Simulation summary

| Compound | Case | Functional | Result |
|---|---|---|---|
| reaction AlH(N(CH3)2)2* → Al(N(CH3)2)2* + H* on Al-terminated θ-CuAl2(001) | - | rev-vdW-DF2 | transition-state Al–H bond length for the bond being broken 2.56 Å; magnitude of the TS imaginary frequency with the slab atoms held fixed 47 cm-1; net QTAIM charge on the adsorbate in the transition state -1.07 e; zero-point energy contribution to the forward activation barrier -0.07 eV |
| reaction step from AlH3Cl* and WO2Cl* to WHO2Cl* and AlH2Cl* on the W(110) facet | - | rev-vdW-DF2 | transition-state Al–H bond length for the bond being broken 2.98 Å; H···W distance in the TS geometry (bond making) 2.11 Å; magnitude of the TS imaginary frequency with the slab atoms held fixed 53 cm-1; zero-point energy contribution to the forward activation barrier 0.00 eV |
| the reaction AlHCl2* → AlCl2* + H* on Al/Co-terminated CoAl(110) | - | rev-vdW-DF2 | transition-state Al–H bond length for the bond being broken 2.33 Å; magnitude of the TS imaginary frequency with the slab atoms held fixed 377 cm-1; net QTAIM charge on the adsorbate in the transition state 0.04 e |
| the reaction AlH2(Me-amd)* → AlH(Me-amd)* + H* on Ru(0001) | Me-amd: N,N'-dimethylacetamidinate | rev-vdW-DF2 | transition-state Al–H bond length for the bond being broken 2.35 Å; magnitude of the TS imaginary frequency with the slab atoms held fixed 408 cm-1; net QTAIM charge on the adsorbate in the transition state 0.70 e; zero-point energy contribution to the forward activation barrier -0.05 eV |
| reaction AlH2(N(CH3)3)* → AlH(N(CH3)3)* + H* on Al-terminated γ-TiAl(110) | - | rev-vdW-DF2 | transition-state Al–H bond length for the bond being broken 2.36 Å; magnitude of the TS imaginary frequency with the slab atoms held fixed 27 cm-1; net QTAIM charge on the adsorbate in the transition state -1.21 e; zero-point energy contribution to the forward activation barrier -0.03 eV |
| reaction AlH(acac)* → Al(acac)* + H* on Al/Sc-terminated Al3Sc(111) | acac: acetylacetonate | rev-vdW-DF2 | transition-state Al–H bond length for the bond being broken 1.85 Å; magnitude of the TS imaginary frequency with the slab atoms held fixed 13 cm-1; net QTAIM charge on the adsorbate in the transition state -0.83 e; zero-point energy contribution to the forward activation barrier -0.07 eV |
| decomposition of chemisorbed or physisorbed AlH(CH3) to surface-bound Al(CH3) and H on Al/Rh-terminated RhAl(110) | - | rev-vdW-DF2 | transition-state Al–H bond length for the bond being broken 2.54 Å; magnitude of the TS imaginary frequency with the slab atoms held fixed 305 cm-1; net QTAIM charge on the adsorbate in the transition state 0.92 e |
| decomposition of chemisorbed or physisorbed AlH2 to surface-bound AlH and H on Al/Ni-terminated NiAl(110) | - | rev-vdW-DF2 | transition-state Al–H bond length for the bond being broken 2.51 Å; magnitude of the TS imaginary frequency with the slab atoms held fixed 379 cm-1; net QTAIM charge on the adsorbate in the transition state 0.46 e; zero-point energy contribution to the forward activation barrier -0.05 eV |
| AlH(CH3)2F + TiF3 → Al(CH3)2F + TiHF3 reaction with all species adsorbed on Al-terminated Al3Ti(110) | - | rev-vdW-DF2 | transition-state Al–H bond length for the bond being broken 1.94 Å; H···Ti distance in the TS geometry (bond making) 2.37 Å; magnitude of the TS imaginary frequency with the slab atoms held fixed 59 cm-1; net QTAIM charge on the adsorbate in the transition state -1.91 e; zero-point energy contribution to the forward activation barrier -0.04 eV |
| reaction AlH3(N(CH3)3)* → AlH2(N(CH3)3)* + H* on Al-terminated RuAl(100) precovered with 2.5 acac per nm² | 1.61 nm² cell, acac: acetylacetonate | rev-vdW-DF2 | transition-state Al–H bond length for the bond being broken 3.32 Å; magnitude of the TS imaginary frequency with the slab atoms held fixed 209 cm-1; net QTAIM charge on the adsorbate in the transition state -0.44 e; zero-point energy contribution to the forward activation barrier -0.10 eV |
| *AlH2I → *AlHI + *H on Al3Ta(110) (Al-terminated) | - | rev-vdW-DF2 | transition-state Al–H bond length for the bond being broken 2.47 Å; magnitude of the TS imaginary frequency with the slab atoms held fixed 346 cm-1; net QTAIM charge on the adsorbate in the transition state -0.99 e; zero-point energy contribution to the forward activation barrier -0.09 eV |
| the reaction AlH2I* → AlHI* + H* on Cu(111) | - | rev-vdW-DF2 | transition-state Al–H bond length for the bond being broken 1.97 Å; magnitude of the TS imaginary frequency with the slab atoms held fixed 139 cm-1; net QTAIM charge on the adsorbate in the transition state 0.30 e; zero-point energy contribution to the forward activation barrier -0.06 eV |
| Rh(111)-mediated dissociation AlH(N(CH3)3)_ad → Al(N(CH3)3)_ad + H_ad | - | rev-vdW-DF2 | transition-state Al–H bond length for the bond being broken 2.47 Å; magnitude of the TS imaginary frequency with the slab atoms held fixed 361 cm-1; net QTAIM charge on the adsorbate in the transition state 1.70 e |